We ran r2SCAN on Ti₃SnO₈ (space group P4̄m2) and found that its me* is 0.80 mₑ.